Compound & System & Functional & Remark & Result \\
\hline
the reaction HCOOH* → HCO* + OH* on Ir(111) precovered with 7.8 Cl per nm² & 1.03 nm² cell & harmonic transition-state theory on rev-vdW-DF2 & this method missed its lab check on clean surfaces' barriers; the layer rearranges into a higher form than its reference, and a lower one may exist; the search may have missed a lower arrangement of the layer & log₁₀ of the forward rate constant k$_{f}$ (s⁻¹) at 200 °C -0.5; log₁₀ of the forward rate constant k$_{f}$ (s⁻¹) at 300 °C 1.3; log₁₀ of the forward rate constant k$_{f}$ (s⁻¹) at 400 °C 2.6; log10 k$_{b}$ (s⁻¹ per site, unit coverages) at 300 °C 8.2; log10 of the reactive sticking coefficient at 300 °C, neglecting site blocking by the layer -11.9 \\
elementary step CH$_{3}$OH* → CH$_{3}$O* + H* on CH$_{2}$CHCH$_{2}$-covered Ru(0001) with 2.9 preadsorbed CH$_{2}$CHCH$_{2}$ per nm² & 1.02 nm² cell & harmonic transition-state theory on RPBE//rev-vdW-DF2 & - & log₁₀ of the forward rate constant k$_{f}$ (s⁻¹) at 200 °C 2.9; log₁₀ of the forward rate constant k$_{f}$ (s⁻¹) at 300 °C 4.3; log₁₀ of the forward rate constant k$_{f}$ (s⁻¹) at 400 °C 5.3; log10 k$_{b}$ (s⁻¹ per site, unit coverages) at 300 °C 4.3 \\
reaction Rh(cyclo[CH2CH2CHCHCH2CHCHCH])(EtCp)* → Rh(EtCp)* + cyclo[CH2CH2CHCHCH2CHCHCH]* on Rh(100) & - & harmonic transition-state theory on r2SCAN+rVV10//rev-vdW-DF2 & the same calculation in rev-vdW-DF2 missed its lab check on barriers; a bond is so stretched that an adsorbate may be little more than its pieces; close to its periodic image, so may depend on the cell's size; the barrier may be far too high, as the path may not begin at the reactant's lowest pose; the path may not begin at the reactant's pose; DFT didn't follow the whole path; the saddle is mainly another motion than the bond's breaking & log₁₀ of the forward rate constant k$_{f}$ (s⁻¹) at 200 °C 6.1; log₁₀ of the forward rate constant k$_{f}$ (s⁻¹) at 300 °C 7.1; log₁₀ of the forward rate constant k$_{f}$ (s⁻¹) at 400 °C 7.8 \\